## Mo2HfSi6 (No. 21), (001) surface, thickness t = 19.5 Å
r²SCAN results
electron work function: 4.16 eV